Calculations on trigonal Se in P3$_{2}$21 (ε_[11$\bar{2}$0] = -2.25%, uniaxial) with DFT-LDA yield a directional harmonic mean hole mass ⟨1/m$_{h}$*⟩⁻¹ of 0.219 m0. In the lab, unstrained Se (trigonal, P3121) shows a hole mass of 1.4 m_e (density-of-states).

Calculations on ScBi$_{2}$GaO$_{6}$ in R$\bar{3}$ (biaxial ε$_{∥}$ = -3%, (0001) plane) with DFT (r2SCAN) yield a directional harmonic mean hole mass ⟨1/m$_{h}$*⟩⁻¹ of 1.647 m0.

With DFT (PBEsol), we obtain for HfGeSi$_{4}$N$_{8}$ in Pm (biaxial ε$_{∥}$ = -1.2%, (001) plane) (remark: doubtful) a directional harmonic mean hole mass ⟨1/m$_{h}$*⟩⁻¹ of 1.331 m0.

Calculations on ScAlN$_{2}$ in P$\bar{4}$m2 with DFT (PBE) yield a directional harmonic mean hole mass ⟨1/m$_{h}$*⟩⁻¹ of 1.948 m0.